Sc2InN3 in No. 139 | r²SCAN | shear modulus (Hill average): 137.1 GPa | Young's modulus (Hill average): 335.5 GPa | elastic constant C11: 409.7 GPa | elastic constant C12: 77.19 GPa | elastic constant C13: 127.2 GPa | elastic constant C33: 339.6 GPa